Calculated properties

## zinc-blende GaSb [F-43m]
DFT-PBE results
V/N: 30.4 Å^3/atom